Calculated properties

monoclinic InOY<sub>3</sub> in C2/c
functional: DFT (r2SCAN)
g(E<sub>F</sub>): 0.39 per eV per atom

Zn2Si2AsP3 in C2
functional: DFT (r2SCAN)
VBM-referenced center of mass of the occupied As 4p partial DOS: -2.87 eV
n(P 3p) per atom summed over filled states: 4.1
VBM-referenced center of mass of the occupied P 3p partial DOS: -3.27 eV